{"compound": "amorphous InGaO_x (In/Ga = 3/1)", "system": "O atom (bonded to 1 In and 2 Ga; 3.66 Å from the defect) at interstitial H (charge +1; as a hydroxyl; nearest metals Ga at 2.2 Å, In at 2.6 Å, In at 2.6 Å, In at 2.7 Å and In at 2.7 Å)", "method": "r²SCAN", "remark": "not checked against measurements; a learned potential made the glass; without the cell's charged background, about 0.2 eV higher per unit of positive charge; with the core hole its sign may differ", "initial-state O 1s binding energy relative to the average for oxygen in the defect-free film [eV]": 0.58, "change in the atom's initial-state O 1s binding energy on introducing the defect [eV]": 0.15}